Crystal & Symmetry & Case & Method & Result \\
\hline
Sc$_{4}$HfTi$_{3}$Ir$_{6}$ & Cm & - & GGA-PBEsol & formation enthalpy -0.8 eV atom⁻¹ \\
La$_{7}$Zr & Fm$\bar{3}$m & - & HSE & DOS within ~0.4 eV of E$_{F}$ 1.263 states/eV per atom \\
VWCr2 & Fm-3m & - & GGA-PBEsol & DOS within ~0.4 eV of E$_{F}$ 0.592 states/eV per atom \\
Ca$_{8}$Y$_{15}$PbO$_{32}$ & R$\bar{3}$m & - & B1WC & calculated max. energy gap near E$_{F}$ 2.647 eV; calculated electronic gap between occupied and empty levels 1.224 eV; largest atomic spin magnetic moment 0.251 μ_B \\
LuMoO$_{4}$ & C2/c & Zr$_\text{Lu}$, 1/4 substitution & GGA-PBEsol & energy of substitution 0.7 eV \\
SrThCl$_{6}$ & R$\bar{3}$ & - & TASK & calculated bandgap 5.9 eV \\
CaAgAsO$_{4}$ & I$\bar{4}$ & (100) surface, 8.4 Å thick & GGA-PBEsol & mean distance to the closest neighbouring atom 1.846 Å; vertical distance between the film's topmost and bottommost nuclei 7.577 Å; minimum interatomic distance 1.694 Å \\
CoPtNi$_{3}$Al$_{3}$ & Pm & neutral Va$_\text{Al}$ (site 1 of 3), vs. pure elements, 24 atoms/cell & GGA-PBEsol & energy of formation 2.8 eV \\